DFT results

Within r²SCAN, the niobium nickel carbide Nb2NiC2 [I4/mmm] is found to have a formation energy of -0.54 eV atom⁻¹. Tm2TeS2 [P-3m1] was studied in r²SCAN, where its formation energy equals -2.10 eV atom⁻¹. Within HSEsol, K4Sb2Br3Cl9 [P-1] is found to have a formation energy of -1.36 eV atom⁻¹. Within r2SCANh, the potassium silver fluoride KAgF4 [I4/mcm] is found to have a formation energy of -1.91 eV atom⁻¹.